DFT-PBEsol predicts that Fe13Co3 (P4/mmm, tetragonal) has an elastic tensor component C13 of 157.1 GPa, an elastic tensor component C33 of 302.4 GPa, an elastic tensor component C44 of 132.9 GPa, a largest local spin magnetic moment μ_spin of 2.493 μ_B, a Poisson's ratio (Voigt–Reuss–Hill average) of 0.283 and an aggregate compressional wave velocity VP of 6.358 km s⁻¹.

DFT (LDA) predicts that the (11-20) surface of PbSnSSe (R3m, rhombohedral) (4.2 Å thick film) (remark: doubtful: the cells may differ in a second way, such as a distortion that only some of them made, so their differences needn't come from the stated change) has an ionisation energy of 4.70 eV.

MACE-MPA-0 (machine-learned potential) gives a neutral interstitial boron atom (B(i)) in TiIrAl3 (Pm-3m, cubic) (30-atom cell, μi = μi(pure element)) a formation energy of 3.02 eV.

r2SCANh predicts that a neutral sulfur vacancy (V(S)) (site 4 of 5) in MgZn5S5Se (R3m, rhombohedral) (36-atom simulation cell) has a calculated largest eigenvalue gap in the neighborhood of the Fermi level of 2.628 eV and a calculated gap between the highest occupied and lowest unoccupied levels of 2.628 eV.